Calculated properties

| Compound | Symmetry | Case | Method | Electron affinity χ [eV] |
|---|---|---|---|---|
| (11-20) rhombohedral TiSiC2 surface | R3m | 4.8 Å thick film | PBE | 3.77 |